DFT results

| Formula | Symmetry | Method | Result |
|---|---|---|---|
| V$_2$Ru$_3$Ir$_3$ | P$\bar{6}$m2, No. 187 | r2SCAN | unscreened intraband plasma energy 4.01 eV; smallest principal Drude plasma energy ħω_p 3.71 eV; first (lowest) plasmon energy 9.73 eV; solar absorptivity of the opaque material 33 %; visible light transmittance of a 10 nm film 7 %; hyperbolic bandwidth 0.00 eV |
| CuPtO$_4$ | P2$_1$/c, No. 14 | r2SCAN+U | Cu magnetic moment 0.94 Bohr magnetons; Pt magnetic moment 0.32 Bohr magnetons |
| Ru$_2$AgZn$_9$ | P4/mmm, No. 123 | r2SCAN | bulk resistivity times mean free path along the axis where the product is largest 24.5 ×10⁻¹⁶ Ω m² |
| Sr$_2$Ni$_2$ZrS$_5$ | C2/m, No. 12 | r2SCAN | V$_{zz}$ at the Sr nucleus 3.38 ×10²¹ V/m²; EFG asymmetry parameter η at the Sr site 0.44; size of the Sr NMR quadrupolar coupling C$_Q$ 24.9 MHz; highest NQR transition frequency for Sr 4.09 MHz; V$_{zz}$ at the Ni nucleus 8.28 ×10²¹ V/m²; EFG asymmetry parameter η at the Ni site 0.29 |
| CaTi2O4-type Fe$_3$O$_4$ | - | r2SCAN+U | electron effective mass for density of states calculations 11 mₑ; conduction-band effective DOS at 300 K 9.5e+20 cm⁻³; separation between the lowest conduction band and the next one of the same spin 0.00 eV; valence-band hole effective mass 9.2 mₑ; m*$_{DOS}$,h 12 mₑ; 300 K effective density of valence-band states N$_V$ 1e+21 cm⁻³ |
| La$_3$Pd$_3$Pt | Imm2, No. 44 | r2SCAN | La 5d orbital occupancy per atom 2.0; DOS-weighted average of E − E$_F$ over occupied La 5d states -2.41 eV; La 4f orbital occupancy per atom 0.2; DOS-weighted average of E − E$_F$ over occupied La 4f states -2.34 eV; Pd 4d orbital occupancy per atom 9.3; DOS-weighted average of E − E$_F$ over occupied Pd 4d states -3.20 eV |
| CoMnTe$_2$ | P$\bar{4}$m2, No. 115 | r2SCAN+rVV10 | Co 3d orbital occupancy per atom 7.7; DOS-weighted average of E − E$_F$ over occupied Co 3d states -2.65 eV; Mn 3d orbital occupancy per atom 5.6; DOS-weighted average of E − E$_F$ over occupied Mn 3d states -3.16 eV; Te 5s orbital occupancy per atom 1.9; DOS-weighted average of E − E$_F$ over occupied Te 5s states -11.60 eV |
| SrZrBr$_6$ | C2/m, No. 12 | r2SCAN+rVV10 | effective mass of holes in the b direction 3.2 mₑ; m$_h$* (∥ c) 3.3 mₑ; hole effective mass along a* 6.5 mₑ |
| TlSc$_3$N$_2$ | P6$_3$/mmc, No. 194 | r2SCAN | D(E$_F$) 0.31 per eV per atom |
| Cd(CH$_4$N$_2$S)$_2$(SCN)$_2$·2H$_2$O | P$\bar{1}$, No. 2 | HSE06 | calculated minimum direct energy gap 4.83 eV; calculated electronic band gap E$_g$ with SOC included 4.73 eV |
| VS | P-6m2 | r2SCAN | plasma energy ħω_p 3.88 eV; Fermi velocity v$_F$ (rms) 3.26 ×10⁵ m/s; ρλ 11.4 ×10⁻¹⁶ Ω m²; smallest principal plasma frequency 3.52 eV; highest plasma frequency ω$_p$ in any direction 4.53 eV; ρλ product along the best axis 8.19 ×10⁻¹⁶ Ω m² |
| Ba$_2$CoPtN | P4/mmm, No. 123 | r2SCAN | N 2p orbital occupancy per atom 4.5; DOS-weighted average of E − E$_F$ over occupied N 2p states -3.32 eV |